crystal & space group & method & result \\
\hline
Ca₃Sn₂Si₄O₁₄ & C2/c & r2SCAN & calculated minimum direct band gap 3.61 eV; calculated band gap with SOC 3.61 eV \\
BaPb₂MnCl₈ & P2/m & r²SCAN+U+rVV10 & NN Mn–Cl separation 2.55 Å; NN Pb–Cl separation 2.88 Å; NN Ba–Cl separation 3.02 Å \\